Calculations on monoclinic Sr8BiSb2AsBr4 (Pm) with r2SCAN yield an average volume per atom of 36.4 Å³ per atom. With PBEsol, we obtain for a substitutional Na impurity at the Mg site in magnesium metasilicate perovskite (1 in 8) (remark: doubtful) a total spin moment per cell of 0.213 Bohr magnetons and a largest single-site spin moment (m_max) of 0.030 Bohr magnetons. Calculations on a (100)-oriented surface of tetragonal SrNbO3 (5.7 Å film) with HSE06 yield a DOS within ~0.2 eV of E_F of 0.463 states/eV per atom. Calculations on a sheet of MnNiS4 with r2SCAN yield a CBM depth below vacuum of 5.83 eV. With r2SCAN, we obtain for a (010)-oriented surface of monoclinic Sr2HfPbO6 (P2_1/c) (5.9 Å film) an ionization energy of 5.34 eV. Calculations on trigonal PtNiAl3 (P3m1) with PBEsol (remark: without LO-TO splitting) yield a highest phonon wavenumber at q = 0 (without LO–TO splitting) of 386 cm⁻¹. Calculations on rock-salt titanium carbide with WC yield a DOS within ~0.4 eV of E_F of 0.162 states/eV per atom. Calculations on InSnGaTe3 (Fmm2) with HISS yield an average volume per atom of 29.0 Å³ per atom. With PBEsol, we obtain for a neutral vacant Nb site in orthorhombic KSrNb2O6F (Immm) (44-atom cell) a total spin moment per cell of 1 Bohr magnetons and a largest single-site spin moment (m_max) of 0.259 Bohr magnetons. Calculations on rhombohedral Sr4ZnHg3O8 (R-3m) with SG4 yield an average volume per atom of 19.9 Å³ per atom. With r2SCAN, we obtain for a substitutional Mn impurity at the Co site in cubic ZrRuCoGa (F-43m) (25% Mn) a DOS within ~0.4 eV of E_F of 0.323 states/eV per atom, a spin polarisation of the electronic states near the Fermi level of 47.94 %, a total spin moment per cell of 4.079 Bohr magnetons and a largest single-site spin moment (m_max) of 3.479 Bohr magnetons. With optPBE-vdW, we obtain for a (10-11)-oriented surface of trigonal U2PN2 (P-3m1) (11.6 Å film) (remark: doubtful: it includes the strain energy of another functional's geometry) a surface formation energy of 2.00 J m⁻².